r2SCAN+U+rVV10 gives orthorhombic vanadium(III) oxychloride (VOCl) (Pmmn) an exfoliation energy of 14.7 meV/Å². isotropic Eliashberg theory in r2SCAN predicts that YMg2In3 (Cmmm) has a superconducting temperature by isotropic Eliashberg theory of 0.0 K.